When orthorhombic Au6Mn5 (Immm) (at 8 GPa) is calculated with DFT (PBEsol), the longest Au bond length in the first coordination shell is 2.816 Å and the relative volume change is -5.253 %. When AuPd3 (Cmmm) (at 1.5 GPa) is calculated with DFT (r2SCAN), the longest Au bond length in the first coordination shell is 2.797 Å and the relative volume change is -0.831 %. We ran DFT (PBEsol) on monoclinic Au7In2Ga2 (C2/m) (at 5 GPa) and found that its longest Au bond length in the first coordination shell is 2.891 Å and its relative volume change is -4.360 %. When orthorhombic CaLaAuSSe2 (Cmcm) (at 6 GPa) is calculated with DFT (r2SCAN), the longest Au bond length in the first coordination shell is 2.572 Å and the relative volume change is -8.591 %. When AuAgBr5 (C2/m) (+1.6% biaxial strain in the (100) plane) is calculated with r2SCAN+D3(BJ), the longest Au bond length in the first coordination shell is 2.450 Å and the lattice strain Δd/d_0 of the (100) planes is -1.238 %. When CaAu2GeS2Se2 (C2) (-1.2% biaxial strain in the (100) plane) is calculated with HSE06+D3, the longest Au bond length in the first coordination shell is 2.429 Å and the lattice strain Δd/d_0 of the (100) planes is 1.641 %. We ran HSE06+D3 on C8H20AuF6N4P (C2/m) (at 1 GPa) and found that its longest Au bond length in the first coordination shell is 2.047 Å and its relative volume change is -5.926 %. We ran DFT (r2SCAN) on orthorhombic CuNi2AuIn2 (Cmmm) and found that its longest Au bond length in the first coordination shell is 3.545 Å. We ran hybrid DFT (HSE06) on triclinic CdAuF5 (P-1) (-0.75% biaxial strain in the (001) plane) and found that its longest Au bond length in the first coordination shell is 1.923 Å. We ran DFT (r2SCAN) on Ta4Pd3Au (Pm) (+0.5% biaxial strain in the (100) plane) and found that its longest Au bond length in the first coordination shell is 2.807 Å. When monoclinic Ca5Au2 (C2/c) (-2.4% uniaxial strain along [010]) is calculated with DFT (r2SCAN), the longest Au bond length in the first coordination shell is 3.648 Å and the average strain perpendicular to the loading direction is 0.812 %. When orthorhombic Y4CdAuZn2 (Pmm2) is calculated with DFT (r2SCAN), the longest Au bond length in the first coordination shell is 3.131 Å. We ran DFT (r2SCAN) on orthorhombic Nb4Au (Fmmm) and found that its longest Au bond length in the first coordination shell is 3.439 Å. We ran DFT (PBEsol) on SmAuGe (Cmc21) (-1% biaxial strain in the (0001) plane) and found that its longest Au bond length in the first coordination shell is 2.557 Å and its lattice strain Δd/d_0 of the (0001) planes is 1.723 %. We ran DFT (PBEsol) on EuAu (Cmcm) (-1.6% biaxial strain in the (001) plane) and found that its longest Au bond length in the first coordination shell is 3.128 Å and its lattice strain Δd/d_0 of the (001) planes is 1.857 %. We ran DFT (r2SCAN) on monoclinic PtAuO2 (P2/m) (-1% uniaxial strain along [001]) and found that its longest Au bond length in the first coordination shell is 3.384 Å and its average strain perpendicular to the loading direction is 0.521 %.